DFT results

TiMoS3Se (P3m1), neutral hydrogen interstitial (H_i), simulation box of 24 atoms by rSCAN (remark: doubtful: the average over energy may be far from the value at the Fermi level itself, and can even change the other way) → density of states within about 0.4 eV of the Fermi level 0.184 states/eV per atom
NbWTe4 (P-6m2) by DFT (LDA) → density of states within about 0.4 eV of the Fermi level 0.473 states/eV per atom
lanthanum tritelluride, selenium incorporated on the tellurium sublattice (SeTe) (5-fold site) in a sheet, 1 out of 24 by DFT-PBE → density of states within about 0.4 eV of the Fermi level 0.256 states/eV per atom
WSiGe (Pmmn) by DFT (r2SCAN) → density of states within about 0.4 eV of the Fermi level 0.162 states/eV per atom
Sr2LaIn (Fm-3m) by PBE+D3(BJ)+SOC → density of states within about 0.4 eV of the Fermi level 1.604 states/eV per atom
PtNi3Al4 (P4/mmm) by DFT-PBE → density of states within about 0.4 eV of the Fermi level 0.415 states/eV per atom
Cd6SnSb (P4/mmm), lead incorporated on the cadmium sublattice (PbCd) (next to 8 Cd and 2 Sb), 4.17% Pb substitution by DFT-PBE → density of states within about 0.4 eV of the Fermi level 0.359 states/eV per atom
TaMoCN (P-6m2) by revTPSS → density of states within about 0.4 eV of the Fermi level 0.427 states/eV per atom
HfWN2 (P-6m2), neutral tungsten-on-hafnium antisite defect (WHf), simulation box of 36 atoms by DFT-PBE → density of states within about 0.4 eV of the Fermi level 0.253 states/eV per atom
Zr2TiN3 (P-3m1) by DFT-PBEsol → density of states within about 0.4 eV of the Fermi level 0.347 states/eV per atom
TaPt3S2Se6 (Pm), nitrogen incorporated on the sulfur sublattice (NS) (next to 2 Pt and 1 Ta), 1 out of 6 by PBE+D3(BJ) → density of states within about 0.4 eV of the Fermi level 0.259 states/eV per atom
AlB2-type yttrium diboride, neutral yttrium vacancy (VY), simulation box of 24 atoms by r2SCAN+rVV10 → density of states within about 0.4 eV of the Fermi level 0.252 states/eV per atom